First-principles data

MgZr₂TiC (space group P4/mmm) | r²SCAN | electric field gradient (EFG) Vzz at carbon nuclei -0.31 ×10²¹ V/m² | C quadrupolar asymmetry parameter ηQ 0.00
Pr2B5 (space group C2/c) | r²SCAN | ρλ product along the least favorable axis 52.1 ×10⁻¹⁶ Ω m² | current spin polarisation P 7 %